First-principles data

amorphous Ge–Sb–Te (32 at.% Ge, 21 at.% Sb and 47 at.% Te) by a learned potential → density (d) 5.689 g/cc, atom density 31.49 atoms/nm³, average coordination number Z 3.166
amorphous Ga–Si–Te (30 at.% Ga, 11 at.% Si and 59 at.% Te) by r2SCAN+rVV10 (remark: a learned potential made the glass) → mass per unit volume 4.992 g/cc, Young's modulus (Y) 28.5 GPa, average atomic coordination 3.10, average bond distance 2.623 Å, formation energy E$_f$ -0.197 eV per atom
amorphous SiMgYO$_x$ (Si:Mg:Y = 55:36:9) by r2SCAN+rVV10 (remark: a learned potential made the glass) → mass per unit volume 2.969 g/cc, Young's modulus (Y) 90.8 GPa, mean coordination of the cations 4.56, average bond distance 1.872 Å, formation energy E$_f$ -3.07 eV per atom
amorphous Hf-Y-Si-Zr-O-N (cation ratio Hf:Y:Si:Zr = 33:25:24:18, N/(N+O) = 0.49) by r2SCAN+rVV10 (remark: a learned potential made the glass) → mass per unit volume 6.443 g/cc, Young's modulus (Y) 135 GPa, mean coordination of the cations 5.47, average bond distance 2.124 Å, formation energy E$_f$ -2.56 eV per atom
amorphous Si-Al-O-N (cation ratio Si:Al = 72:28, N/(N+O) = 0.24) by r2SCAN+rVV10 (remark: a learned potential made the glass) → mass per unit volume 2.642 g/cc, Young's modulus (Y) 118 GPa, mean coordination of the cations 4.09, average bond distance 1.704 Å, formation energy E$_f$ -2.48 eV per atom
amorphous Co–Fe–B (63 at.% Co, 19 at.% Fe and 18 at.% B) by r2SCAN (remark: a learned potential made the glass) → mass per unit volume 8.170 g/cc, average atomic coordination 12.3, average bond distance 2.431 Å, formation energy E$_f$ 0.0204 eV per atom
amorphous AlBCaSiO$_x$ (Al:B:Ca:Si = 44:31:17:8) by r2SCAN+rVV10 (remark: a learned potential made the glass) → mass per unit volume 2.621 g/cc, Young's modulus (Y) 77.7 GPa, mean coordination of the cations 4.31, average bond distance 1.845 Å, formation energy E$_f$ -3.03 eV per atom
amorphous Co–Fe–Ta–Nb (49 at.% Co, 23 at.% Fe, 15 at.% Ta and 13 at.% Nb) by r2SCAN (remark: a learned potential made the glass) → mass per unit volume 10.31 g/cc, average atomic coordination 12.6, average bond distance 2.658 Å, formation energy E$_f$ 0.0633 eV per atom